| Formula | Case | Functional | Remark | Bader charge of the reacting W atom at the transition state [e] | Bader charge of the reacting C atom at the transition state [e] | Bader charge of the reacting H atom at the transition state [e] |
|---|---|---|---|---|---|---|
| W(110) (clean surface) | reaction Hf(NEtMe)4 → C12H31HfN4* + H* (by C-H scission; Hf(NEtMe)4 = tetrakis(ethylmethylamido)hafnium) at a full inhibitor layer of trimethoxy(propyl)silane (bound by Si(nPr)(OMe)3 → SiC5H13O2* + CH2O* + ½ H2; 2.0 per nm²), A = 1.48 nm² per cell | r2SCAN+rVV10 | an unconfirmed saddle; the inhibitors move aside, over an unknown barrier | 0.33 | 0.49 | -0.29 |